Simulation summary

When interstitial Pt in NiSi2 [Fm-3m] is calculated with r2SCAN (remark: not checked against measurements; the real crystal may never be dilute in its defects), the formation energy relative to that of Pt's most stable site (extreme Ni-rich limit, where a native defect costs no energy) is 4.07 eV, the formation energy relative to that of Pt's most stable site (extreme Si-rich limit, where a native defect costs no energy) is 5.17 eV and the formation energy relative to that of Pt's most stable site (chemical potentials midway between their two extremes) is 4.42 eV. We ran r2SCAN on a substitutional Pt impurity at the Si site in RuSi [No. 221] (remark: not checked against measurements) and found that its formation energy relative to that of Pt's most stable site (extreme Ru-rich limit, where a native defect costs no energy) is 1.84 eV, its formation energy relative to that of Pt's most stable site (extreme Si-rich limit, where a native defect costs no energy) is 3.31 eV and its formation energy relative to that of Pt's most stable site (chemical potentials midway between their two extremes) is 2.57 eV.